Computed values

At the PBEsol ΔSCF on r²SCAN+rVV10 geometries level, an N atom (in NH; bonded to H, and to O of the surface; accepting an H bond from O) of reacted atomic N (turned into NH (with H from the slab, on O)) on a-Al2O3 functionalized with OH at 7.2 groups/nm² (coverage 0.90 × 10¹⁴ cm⁻²) (remark: not checked against measurements; one small patch, and a learned potential made the glass; the surface is metastable, as it has a lower form; other products may be lower; less sure, as electrons probably drifted into a level that the hole pulls down; about the mean of a spin-split line) shows a shift in N 1s core ionisation energy relative to nitrogen attached to 3 H in NH3 gas of -0.37 eV.
According to HSE06 ΔSCF on r²SCAN+rVV10 geometries, an N atom (bonded to N and O) of intact adsorbed N2O on bare monoclinic HfO2(001) (coverage 0.95 per nm²) (remark: not checked against measurements; the surface is metastable, as it has a lower form; less sure, as electrons probably drifted into a level that the hole pulls down) has a core-level N 1s binding-energy shift (relative to N bonded to N and O in gaseous N2O) of -5.51 eV.
At the r²SCAN ΔSCF on HSE06 geometries level, an N atom (bonded to 1 H at 1.01 Å and 3 Ga at 1.95 to 1.96 Å; bonded to the added H; 6.2 Å into the GaN from the interface at the N face (000-1) of GaN) at interstitial H (charge +1; 5.2 Å into the GaN from the interface at the N face (000-1) of GaN) in a stack of Si3N4/GaN (polar faces) (remark: atoms' shifts narrowly missed their lab check; one small model of the interface) shows a N 1s core-level shift relative to the same atom in the defect-free structure of 1.27 eV.
At the r²SCAN ΔSCF on r²SCAN+rVV10 geometries level, an N atom (in C2H6N; bonded to 2 C, and to Ge of the surface) of the adsorbed product of the step Ta(NMe2)5 → Ta(NMe2)4* + NMe2* on bare Ge(100) slab with p(2×2) dimer buckling (coverage 0.78 × 10¹⁴ cm⁻²) (remark: not checked against measurements; the product may have lower forms) shows a core-level N 1s binding-energy shift relative to N bonded to 2 C and Ta in gaseous Ta(NMe2)5, a mean over 5 such atoms of -0.04 eV, an initial-state N 1s chemical shift relative to N bonded to 2 C and Ta in gaseous PDMAT, averaged over 5 such sites of 1.54 eV and a ΔEFS, final-state part of the N 1s CLS referenced to N bound to 2 C and Ta in gaseous Ta(N(CH3)2)5, mean of 5 such atoms of -1.58 eV.
At the RPBE ΔSCF on r²SCAN+rVV10 geometries level, an N atom (bonded to 2 H and N) of intact adsorbed N2H4 on pristine aluminum (111) substrate (coverage 0.91 × 10¹⁴ cm⁻²) (remark: not checked against measurements) shows an EB(N 1s) + Φ(adsorbate-free surface) − EB(N 1s, N bonded to 2 H and N in N2H4 gas) of -1.76 eV.
At the r²SCAN ΔSCF on r²SCAN+rVV10 geometries level, an N atom (bonded to 2 C and Zr) of intact adsorbed Zr(NEtMe)4 on clean β-Si3N4(0001) surface (coverage 0.67 × 10¹⁴ cm⁻²) (remark: not checked against measurements; the surface is metastable, as it has a lower form; partly dissociated, with a bond stretched by over 18%) shows a N 1s core-level shift (CLS) referenced to N bonded to 2 C and Zr in a free Zr(NMeEt)4 molecule of 0.66 eV, an initial-state part of the N 1s shift (relative to N bonded to 2 C and Zr in gaseous Zr(NEtMe)4) of 1.72 eV and a final-state (screening) part of the N 1s shift (relative to N bonded to 2 C and Zr in gaseous Zr(NEtMe)4) of -1.06 eV.
At the HSE06 ΔSCF on r²SCAN geometries level, Ge on Ga's site next to Li on Ga's site in wurtzite GaN (space group P63mc) (charge -1, atom: N with 1 Ge at 1.82 Å, 2 Ga at 1.92 Å and 1 Li at 2.09 Å, 1.8 Å from the defect) (remark: such values missed their lab check) shows a N 1s XPS chemical shift relative to the defect-free host of -0.70 eV.
According to PBEsol ΔSCF on r²SCAN+rVV10 geometries, an N atom (in a molecule with no bond to the surface; bonded to 2 N; accepting an H bond from O) of intact adsorbed benzotriazole on α-cristobalite SiO2(101) with OSiMe3 and OH coverages of 2.4 and 2.4 nm⁻² (coverage 0.61 × 10¹⁴ cm⁻²) (remark: not checked against measurements; one of several forms of this termination) has a core-level N 1s binding-energy shift (relative to N bonded to 2 N in gaseous benzotriazole) of -0.61 eV.
At the PBEsol ΔSCF on r²SCAN geometries level, a vacancy of B next to interstitial H in h-BN (space group P63/mmc) (at the measured lattice, charge -2, atom: N with 1 H at 1.06 Å and 2 B at 1.40 to 1.41 Å, 1.1 Å from the defect) (remark: such values missed their lab check) shows a N 1s XPS chemical shift relative to the defect-free host of -2.58 eV.
According to r²SCAN ΔSCF on r²SCAN+rVV10 geometries, an N atom (in C2H6N; bonded to 2 C, and to 2 Rh of the surface) of the adsorbed product of the step SiMe3* → SiMe2* + Me* (earlier: SiMe3(NMe2) dissociates at its bond to NMe2) on pristine rhodium (111) substrate (coverage 1.01 × 10¹⁴ cm⁻²) (remark: not checked against measurements; the product may have lower forms) has a core-level N 1s binding-energy shift (relative to N bonded to 2 C and Si in gaseous SiMe3(NMe2), after adding the adsorbate-free surface's work function) of -0.22 eV, an initial-state term of the nitrogen 1s core-level shift (CLS) after adding the adsorbate-free surface's work function, taking nitrogen bonded to 2 C and Si in an isolated (CH₃)₃SiN(CH₃)₂ molecule as zero of 3.29 eV and a relaxation contribution to the N 1s XPS chemical shift (referenced to N with 2 C and one Si as bonded neighbors in TMSDMA vapor, work function of the surface before adsorption added) of -3.51 eV.
According to RPBE ΔSCF on r²SCAN+rVV10 geometries, an N atom (in C6H18N3Ti; bonded to 2 C and Ti; one of 2 alike) of the adsorbed product of the step Ti(NMe2)4 → Ti(NMe2)3* + NMe2* on pristine nickel (111) substrate (coverage 1.20 × 10¹⁴ cm⁻²) (remark: not checked against measurements; the product may have lower forms; the hole is probably overscreened in this small cell) has a N 1s binding energy shift with respect to N bound to 2 C and one Ti in gas-phase TDMAT (work function of the adsorbate-free surface added) of -0.04 eV.
According to RPBE ΔSCF on r²SCAN+rVV10 geometries, an N atom (bonded to H, C and Si; one of 2 alike) of intact adsorbed SiH2(NHtBu)2 on pristine ruthenium (0001) substrate (coverage 0.63 × 10¹⁴ cm⁻²) (remark: not checked against measurements; at best metastable, as a reacted form is lower) has a core-level N 1s binding-energy shift (relative to N bonded to H, C and Si in gaseous SiH2(NHtBu)2, after adding the adsorbate-free surface's work function) of -0.74 eV.